{"compound": "Hg4ZnSeTe4", "space_group": "R3m", "method": "GGA-PBEsol", "formation energy [eV/atom]": -0.19}
{"compound": "GaAlP2", "space_group": "R3m", "method": "GGA-PBEsol", "formation energy [eV/atom]": -0.49}
{"compound": "Hf3Zr3N8", "space_group": "R-3m", "method": "GGA-PBEsol", "formation energy [eV/atom]": -1.74}
{"compound": "VMoW2O10", "space_group": "Cm", "method": "GGA-PBEsol", "formation energy [eV/atom]": -2.15}
{"compound": "SnSi3C2Ge2", "space_group": "Pm", "method": "RPBE", "remark": "doubtful: it includes the strain energy of another functional's geometry", "formation energy [eV/atom]": 0.41}
{"compound": "MgHgS2", "space_group": "P4/mmm", "method": "GGA-PBEsol", "remark": "doubtful: it includes the strain energy of another functional's geometry", "formation energy [eV/atom]": -0.72}
{"compound": "TiNbC", "space_group": "P3m1", "method": "GGA-PBE", "remark": "doubtful: it includes the strain energy of another functional's geometry", "formation energy [eV/atom]": -0.58}
{"compound": "SnTiO4", "space_group": "Pmmm", "method": "GGA-PBEsol", "formation energy [eV/atom]": -2.39}
{"compound": "NaLiSrGeS4", "space_group": "I-4", "method": "DFT-LDA", "formation energy [eV/atom]": -1.32}
{"compound": "FePtSb", "space_group": "P-62m", "method": "DFT-LDA", "remark": "doubtful: it includes the strain energy of another functional's geometry", "formation energy [eV/atom]": 0.21}
{"compound": "Janus SnSSe", "system": "freestanding sheet, 1 ML", "method": "DFT-LDA", "formation energy [eV/atom]": -0.38}
{"compound": "Hf2Ti2CN3", "space_group": "R-3m", "method": "optB88-vdW", "remark": "doubtful: it includes the strain energy of another functional's geometry", "formation energy [eV/atom]": -1.81}